DFT results

* copper zinc tin selenide (Cu2ZnSnSe4) (I-42m): HSE06 computed widest band gap in the vicinity of the Fermi level 0.702 eV, computed highest occupied to lowest unoccupied eigenvalue gap 0.702 eV [observed: Cu2ZnSnSe4 (I-4): band gap 1.0 eV (direct)]
* hafnium platinum indium antimonide (Hf2Pt2InSb) (I-42d), (110) surface, 6.7 Å slab: mBEEF (remark: doubtful: it includes the strain energy of another functional's geometry) surface energy σ 1.84 J/m2
* CaCr2O6 (C2/m): PBEsol+DMFT largest persistent d-electron local moment in the paramagnet 0.975 μ_B, largest unscreened (instantaneous) d-shell local moment 1.800 μ_B
* Ti3Mo4RuN8 (Cm), neutral N vacancy (site 3 of 8), 32-atom cell: PBEsol DOS within ~0.4 eV of EF 0.420 states/eV per atom
* intermetallic VNiGa (I4mm): vdW-DF3-opt1 DOS within ~0.2 eV of EF 0.695 states/eV per atom, mean Fermi speed 2.824 10⁵ m/s
* In3Ga2Al2As7 (I-4m2), Hg substituting for Al, 1 in 4: HSE06 computed widest band gap in the vicinity of the Fermi level 0.702 eV, computed highest occupied to lowest unoccupied eigenvalue gap 0.000 eV
* KCl2 (C2/m), (010) surface, 4.3 Å film: HSE12 electron affinity 2.69 eV
* Hf3Rh2NiInAl2 (Cm), neutral aluminum vacancy, periodic cell with 27 atoms: r²SCAN DOS within ~0.4 eV of EF 0.493 states/eV per atom
* GeSi7C7Sn (P3m1), aluminum replacing silicon (site 4 of 7), 1 in every 21 substituted: r²SCAN+D3(BJ) energy of substitution -1.62 eV
* Ga2Al3PAs4 (Imm2): LDA computed widest band gap in the vicinity of the Fermi level 1.290 eV, computed highest occupied to lowest unoccupied eigenvalue gap 1.290 eV
* intermetallic Ba3Ca(110) (P4/mmm), 6.8 Å slab: r²SCAN DOS within ~0.2 eV of EF 1.474 states/eV per atom
* LaRhPd2Al4 (R-3m), neutral Al-on-Rh antisite, 32-atom cell, from the pure elements: r²SCAN defect formation energy 2.31 eV
* cesium potassium lithium antimonide (Cs3KLi2Sb2) (Pm): HSE06 density 3.436 g/cm³, mean nearest-neighbour (NN) spacing 3.258 Å, unit-cell edge length a 6.954 Å, length of lattice vector b 6.617 Å, cell length c 7.555 Å, cell angle beta (conventional cell) 104.8 degrees
* magnesium nickel silicide (MgNiSi) (P4/nmm): PBEsol DOS within ~0.2 eV of EF 0.511 states/eV per atom
* monoclinic wolframite ScNbO4, zinc replacing scandium, 1 in every 8 substituted: r²SCAN unit-cell edge length a 4.817 Å, length of lattice vector b 5.690 Å, cell length c 5.081 Å, ⟨d⟩ from the doped site to its 6 NNs 2.106 Å, relative change in mean atomic volume -0.271 %
* scandium vanadium oxide (Sc2V2O7) (C2/m), sulfur replacing oxygen (2-fold site), 3.57% S-doped: PBEsol+U total magnetic moment per cell 8 μ_B, largest local spin magnetic moment μ_spin 1.284 μ_B
* KCr4O8 (I4/m), Fe substituting for Cr, 25% Fe: r²SCAN (remark: doubtful: the run may have ended in a false, metastable or unconverged electronic or spin state) total magnetic moment per cell 9 μ_B, largest local spin magnetic moment μ_spin 2.151 μ_B
* hafnium selenide (HfSe3) (P21/m), vanadium replacing hafnium, 1 in every 8 substituted: PBEsol+DMFT largest persistent d-electron local moment in the paramagnet 1.211 μ_B, largest unscreened (instantaneous) d-shell local moment 2.006 μ_B
* intermetallic ScZrGa4(010) (Imm2), 6.6 Å slab: r²SCAN work function Φ 4.35 eV
* RuZn2Si (P63/mmc), (10-10) surface, 3.4 Å film: PBEsol (remark: doubtful) DOS within ~0.2 eV of EF 0.432 states/eV per atom
* rubidium iron telluride (RbFe2Te3) (Cmcm), neutral iron vacancy, periodic cell with 24 atoms: r²SCAN DOS within ~0.4 eV of EF 0.318 states/eV per atom, spin polarisation near the Fermi level 13.00 %, total magnetic moment per cell 4.007 μ_B, largest local spin magnetic moment μ_spin 3.067 μ_B
* intermetallic Ti5Mo3(110) (P4/mmm), 11.2 Å slab: PBEsol work function Φ 4.61 eV
* intermetallic Mn5FePt2Ni8 (P-1): PBEsol+DMFT largest persistent d-electron local moment in the paramagnet 3.452 μ_B, largest unscreened (instantaneous) d-shell local moment 3.629 μ_B
* Hf2TiRu2NiGa2Al (Pm): r²SCAN computed E_gap 0.00 eV
* calcium ruthenium copper silicide (CaRuCuSi2) (I-4m2), (100) surface, 6.0 Å slab: r²SCAN mean nearest-neighbour (NN) spacing 2.466 Å, distance between the top and bottom atomic planes of the slab 4.400 Å, closest atom–atom distance 2.290 Å
* palladium indium sulfide (Pd3In2S2) (R-3m), oxygen replacing sulfur, 1 in every 8 substituted: r²SCAN DOS within ~0.4 eV of EF 0.409 states/eV per atom
* nickel vanadium fluoride (NiV2F12) (P-1), sheet, 2-layer: HSE06 largest local spin magnetic moment μ_spin 1.794 μ_B
* intermetallic YNb2Fe2 (I4/mmm), neutral niobium on the iron site, periodic cell with 25 atoms: r²SCAN+rVV10 DOS within ~0.4 eV of EF 0.773 states/eV per atom
* LiInI4O12, tin replacing iodine (site 2 of 2) in a sheet, 1 in every 8 substituted: PBEsol (remark: doubtful) ionization potential 6.84 eV
* rubidium cobalt fluoride (Rb2CoF6) (Fm-3m): rSCAN largest local spin magnetic moment μ_spin 3.449 μ_B
* intermetallic BaMgPt2Al (I-4m2): PET-OMAD-S (machine-learned potential) (remark: without LO-TO splitting) maximum zone-center phonon frequency (no LO-TO splitting) 290 1/cm
* intermetallic Pd2AuCuSn4, (10-10) film, around 11 angstroms thick, outermost tin swapped out for lead: PBEsol work function Φ 3.92 eV